Computed values

Q: What does r2SCAN meta-GGA give for Sn5Pb3O12 (space group P1)?
A: The density is 7.902 g/cm³, the mean distance to the nearest neighbour is 2.116 Å, the lattice constant a is 5.519 Å, the lattice constant b is 7.487 Å, the lattice constant c is 7.858 Å and the mean distance from Pb to its 6 nearest neighbours is 2.361 Å.